Simulation summary

| compound | space group | theory | result |
|---|---|---|---|
| Cu2SiS2Te | Imm2 | PET-OMAD-S (machine-learned potential) | shear modulus (Hill average) 32.07 GPa; Young's modulus (Hill average) 84.41 GPa; Poisson's ratio (Hill average) 0.316; longitudinal speed of sound in a polycrystal 4.930 km/s; transverse speed of sound in a polycrystal 2.558 km/s; elastic Debye temperature 316.2 K |
| wolframite-type GaTaO4 | P2/c | DFT-PBEsol | shear modulus (Hill average) 89.15 GPa; Young's modulus (Hill average) 234.6 GPa; Poisson's ratio (Hill average) 0.316; longitudinal speed of sound in a polycrystal 6.350 km/s; transverse speed of sound in a polycrystal 3.295 km/s |
| ZrV2C2 | Immm | PET-MAD-S 1.6 (machine-learned potential) | shear modulus (Hill average) 105.1 GPa; Young's modulus (Hill average) 263.1 GPa; Poisson's ratio (Hill average) 0.252; longitudinal speed of sound in a polycrystal 7.424 km/s; transverse speed of sound in a polycrystal 4.275 km/s; elastic Debye temperature 608.3 K |
| strontium yttrium fluoride (SrY₂F₈) | P4/mmm, No. 123 | DFT-PBEsol | shear modulus (Hill average) 39.71 GPa; Young's modulus (Hill average) 100.7 GPa; elastic constant C11 157.2 GPa; elastic constant C12 52.28 GPa; elastic constant C13 34.67 GPa |